GW (G₀W₀@r²SCAN) run on ZnAlON in Pmc21 finished: computed minimum direct band gap = 4.50 eV, renormalisation factor Z at the valence-band maximum = 0.78, Z(CBM) = 0.83, computed energy gap including spin-orbit interaction = 4.03 eV, computed lowest direct bandgap including spin-orbit interaction = 4.50 eV
HSE run on PtS2O6F2 in P-3 finished: computed minimum direct band gap = 4.26 eV
HSE run on LaRhO3 (lanthanum rhodate) in Cmcm finished: computed minimum direct band gap = 2.50 eV, computed energy gap including spin-orbit interaction = 2.50 eV; vs experimental value: LaRhO3 (Pnma): band gap = 1.35 eV, band gap = 1.6 eV
HSE run on Y2CClF in P3m1 finished: computed minimum direct band gap = 2.15 eV, computed energy gap including spin-orbit interaction = 2.03 eV
HSE run on HgV4Te8 in F-43m finished: computed minimum direct band gap = 0.22 eV
HSE run on C6H15N3O10P2 in P21 finished: computed minimum direct band gap = 5.98 eV, computed energy gap including spin-orbit interaction = 5.98 eV
HSE run on Ca3RuN3 in Cmcm finished: computed minimum direct band gap = 0.92 eV
HSE run on HfFeIrAl in F-43m finished: computed minimum direct band gap = 1.53 eV, computed energy gap including spin-orbit interaction = 1.40 eV, computed lowest direct bandgap including spin-orbit interaction = 1.43 eV
HSE run on half-Heusler CePtBi finished: computed minimum direct band gap = 0.05 eV
HSE run on C2H4Cl2Pt in P-1 finished: computed minimum direct band gap = 3.70 eV, computed energy gap including spin-orbit interaction = 3.57 eV, computed lowest direct bandgap including spin-orbit interaction = 3.60 eV
HSE run on PuTi2O6 in C2/m finished: computed minimum direct band gap = 3.25 eV
HSE run on La2YCuTe5 in Cmc21 finished: computed minimum direct band gap = 0.69 eV, computed energy gap including spin-orbit interaction = 0.53 eV, computed lowest direct bandgap including spin-orbit interaction = 0.53 eV